Calculations on Al4P3As [P-4m2] with MACE-MPA-0 (machine-learned potential) yield a formation energy of -0.6 eV/atom.
Calculations on AlAuS2 [Pccm] with r2SCAN+D4 yield a formation energy of -0.9 eV/atom.
Calculations on ZnSiAs2 [Pna21] with GGA-PBEsol yield a formation energy of -0.2 eV/atom. In experiments on ZnSiAs2 (I-42d), the formation enthalpy is -92.9 kJ/mol.
With r²SCAN, we obtain for CuPt3 [I4/mmm] a formation energy of -0.1 eV/atom.
With RPA@r2SCAN, we obtain for VTiN [P4/mmm] a formation energy of -1.1 eV/atom.
Calculations on Ti3C2 [P-3m1] with HSE yield a formation energy of -0.9 eV/atom.
With HSE, we obtain for Sc2CaSrP2O2 [Pm] a formation energy of -2.2 eV/atom.
With r2SCAN-L, we obtain for Bi3AgO6 [P2/m] a formation energy of -1.0 eV/atom.
With GGA-PBEsol, we obtain for NiIrYP2 [I-4m2] a formation energy of -1.0 eV/atom.
With BLYP, we obtain for IrCoTa2Zr2Si4 [C222] (remark: doubtful: it includes the strain energy of another functional's geometry) a formation energy of -0.3 eV/atom.
Calculations on CaMgPH [P4/nmm] with GGA-PBEsol yield a formation energy of -0.8 eV/atom.
Calculations on CuAg2W [I4/mmm] with PET-OMat-S (machine-learned potential) yield a formation energy of 0.8 eV/atom.
With GGA-PBEsol, we obtain for AgRuHfY [P4mm] a formation energy of -0.4 eV/atom.
Calculations on Zn2Rb2OSe2 [C2/m] with HSE yield a formation energy of -1.2 eV/atom.
With DFT-LDA, we obtain for Cs3RbTe2 [P-4m2] a formation energy of -1.1 eV/atom.
Calculations on SnIn3Ge2Sb3 [R3] with HSE yield a formation energy of 0.1 eV/atom.